SiH3OC(CH3)(CHC(CH3)(O))(ads) on Ir(211) was studied in detailed balance with unit sticking on r2SCAN+rVV10//rev-vdW-DF2 (remark: the same calculation in rev-vdW-DF2 missed its lab check on binding energies; a lower, chelated state may have been missed; some starts fell apart, so it may be short-lived), where its lg(k_des/s⁻¹) at T = 200 °C equals -15.9, its lg(k_des/s⁻¹) at T = 300 °C equals -9.8 and its lg(k_des/s⁻¹) at T = 400 °C equals -5.6.
Within detailed balance with unit sticking on r2SCAN+rVV10//rev-vdW-DF2, CH2NH adsorbed on Si-terminated ZrSi2(021) (axes c < a < b) (remark: the same calculation in rev-vdW-DF2 missed its lab check on binding energies) is found to have a lg(k_des/s⁻¹) at T = 200 °C of -4.1, a lg(k_des/s⁻¹) at T = 300 °C of -0.3 and a lg(k_des/s⁻¹) at T = 400 °C of 2.4.
Within detailed balance with unit sticking on r2SCAN+rVV10//rev-vdW-DF2, Al(CH3CH(CH2)CH3)I2 adsorbate on Al3Ta(110) with Al termination (remark: the same calculation in rev-vdW-DF2 missed its lab check on binding energies) is found to have a lg(k_des/s⁻¹) at T = 200 °C of -6.6, a lg(k_des/s⁻¹) at T = 300 °C of -2.3 and a lg(k_des/s⁻¹) at T = 400 °C of 0.7.
NO* on Rh(211) was studied in detailed balance with unit sticking on r2SCAN+rVV10//rev-vdW-DF2 (remark: the same calculation in rev-vdW-DF2 missed its lab check on binding energies; the slab's lower magnetic state isn't used), where its lg(k_des/s⁻¹) at T = 200 °C equals -14.3, its lg(k_des/s⁻¹) at T = 300 °C equals -9.0 and its lg(k_des/s⁻¹) at T = 400 °C equals -5.3.
cyclo[C(CH2CH3)CH2CH2CH2CH] adsorbed on Mo(110) was studied in detailed balance with unit sticking on rev-vdW-DF2 (remark: this method missed its lab check on binding energies), where its lg(k_des/s⁻¹) at T = 200 °C equals -0.1, its lg(k_des/s⁻¹) at T = 300 °C equals 3.1 and its lg(k_des/s⁻¹) at T = 400 °C equals 5.4.
CpH adsorbed on Si-terminated CoSi2(111) was studied in detailed balance with unit sticking on r2SCAN+rVV10//rev-vdW-DF2 (remark: the same calculation in rev-vdW-DF2 missed its lab check on binding energies), where its lg(k_des/s⁻¹) at T = 200 °C equals 4.5, its lg(k_des/s⁻¹) at T = 300 °C equals 6.9 and its lg(k_des/s⁻¹) at T = 400 °C equals 8.6.
the SiCl2 adsorbate on the Ni/Si-terminated NiSi(111) facet was studied in detailed balance with unit sticking on RPBE//rev-vdW-DF2 (remark: the same calculation in rev-vdW-DF2 missed its lab check on binding energies), where its lg(k_des/s⁻¹) at T = 200 °C equals -1.1, its lg(k_des/s⁻¹) at T = 300 °C equals 2.0 and its lg(k_des/s⁻¹) at T = 400 °C equals 4.2.
SiF3I adspecies on the Si termination of NbSi2(10-12) was studied in detailed balance with unit sticking on optB88-vdW//rev-vdW-DF2 (remark: the same calculation in rev-vdW-DF2 missed its lab check on binding energies), where its lg(k_des/s⁻¹) at T = 200 °C equals 12.5, its lg(k_des/s⁻¹) at T = 300 °C equals 13.0 and its lg(k_des/s⁻¹) at T = 400 °C equals 13.3.